Q: What does r2SCAN give for NbVO5 [Cc] (+1% uniaxial strain along [010])?
A: The mean atomic volume is 11.3 Å^3/atom.

Task: estimate the HSE06 result for Ag2 Al1 Cl6 Fe1 I2 [No. 1] (spins ferromagnetic).
Answer: calculated band-gap energy 2.42 eV